otherwise H-passivated (110) surface of Si, band of the bend of SiH bonded to three Si (8 modes per cell) beside the reacting site before the step SiCl4(g) → SiCl3* + Cl* (at two bonded surface atoms (bare Si and bare Si)), 1.3 nm² cell
functional: r2SCAN+rVV10
harmonic wave number of the lowest-energy mode in the band: 605 cm-1
highest harmonic normal-mode frequency within the band: 644 cm-1